DFT results

monoclinic Te3SeO8 [#4]
functional: HSE06+D3
computed minimum direct energy gap: 4.38 eV
ρ: 5.76 g/cc

BaBeTiO4 [P3]
functional: r2SCAN+rVV10
computed minimum direct energy gap: 4.33 eV